{"formula": "Y₃AgGa₂", "sg": "#123", "xc": "r2SCAN", "orbital-resolved DOS at EF for Y 4d (eV⁻¹ per Y atom)": 0.89, "orbital-resolved DOS at EF for Ag 4d (eV⁻¹ per Ag atom)": 0.10, "orbital-resolved DOS at EF for Ga 4s (eV⁻¹ per Ga atom)": 0.039, "orbital-resolved DOS at EF for Ga 4p (eV⁻¹ per Ga atom)": 0.34}
{"formula": "anti-Ruddlesden-Popper Ba₄Bi₂O", "xc": "r²SCAN+rVV10 shifted to the HSE06 gap", "long-wavelength index of refraction": 2.98, "ion-clamped dielectric constant": 8.91, "optical constant n at 589 nm": 3.83, "Δn(λ → ∞)": 0.123, "optical birefringence at 589 nm": 0.744, "lowest photon energy with direct absorption coefficient α_dir ≥ 1 μm⁻¹ [eV]": 1.08}
{"formula": "ordered Ta₂.₅Nb₂.₅W", "sg": "#12", "xc": "r2SCAN", "theoretical energy band gap [eV]": 0.00}
{"formula": "ScTa₅Ru₆", "sg": "#65", "xc": "r2SCAN", "avg. Bader vol. (Sc) [Å³]": 9.3, "avg. Bader vol. (Ta) [Å³]": 13.7, "avg. Bader vol. (Ru) [Å³]": 18.6}